First-principles data

MgRhNiIn [F-43m] | HSE | formation energy -0.50 eV/atom
Ge3N4 [P31c] | PET-OMAD-S (machine-learned potential) | formation energy -0.20 eV/atom [experiment: Ge3N4 (phase not stated): formation enthalpy -15.7 kcal/mol (298 K)]
MgAgCl3 [R-3] | PET-OMAD-S+D3(BJ) (machine-learned potential) | formation energy -1.36 eV/atom
ZrTi3Pd2 [Amm2] | RPA@r2SCAN | formation energy -0.45 eV/atom
Bi2In2SO5 [P1] | rev-vdW-DF2 (remark: doubtful: it includes the strain energy of another functional's geometry) | formation energy -1.29 eV/atom
ZnSiN2 (zinc silicon nitride) [I-42d] | LDA | formation energy -1.09 eV/atom
Ta3Nb3Mo2WMn3 [Imm2] | r2SCAN-L (remark: doubtful: it includes the strain energy of another functional's geometry) | formation energy -0.10 eV/atom
BiSb3SeTe5 [Pm] | PET-OMat-S+D3(BJ) (machine-learned potential) | formation energy -0.18 eV/atom
MgCdHg3S5 [R3m] | HSE | formation energy -0.62 eV/atom
PbGe3Se2Te2 [Cm] | HSE | formation energy -0.20 eV/atom
LiInS2 [R-3m] | r2SCAN+rVV10 | formation energy -1.16 eV/atom
InAlSi2 [P4/mmm] | r2SCAN-L | formation energy 0.42 eV/atom
BaNbNO2 [P4mm] | LDA | formation energy -2.62 eV/atom
YSc2GaO [P4/mmm] | r2SCAN+rVV10 | formation energy -1.64 eV/atom
HgSnS2 [P4/mmm] | vdW-DF2 | formation energy -0.27 eV/atom
Fr2MnI2Cl4 [I4/mmm] | LAK (remark: doubtful: it includes the strain energy of another functional's geometry) | formation energy -1.60 eV/atom
AuCu4In2Sn [Pmm2] | optB86b-vdW (remark: doubtful: it includes the strain energy of another functional's geometry) | formation energy 0.05 eV/atom
Zr2S2SeTe [P3m1] | rVV10 | formation energy -1.38 eV/atom
GeSi5C6 [Pmm2] | r²SCAN | formation energy -0.24 eV/atom
Ag2TiSe3 [Imm2] | MACE-MPA-0 (machine-learned potential) | formation energy -0.54 eV/atom
ZrGeS2Se2 [P-3m1] | RPA@r2SCAN (remark: doubtful: it includes the strain energy of another functional's geometry) | formation energy -0.96 eV/atom
MgHgSn2P4 [I-4] | HSE | formation energy -0.21 eV/atom
Sc6AlGaN2 [Fm-3m] | GGA-PBEsol | formation energy -1.21 eV/atom
W6GeSi2 [P-62m] | r²SCAN | formation energy 0.12 eV/atom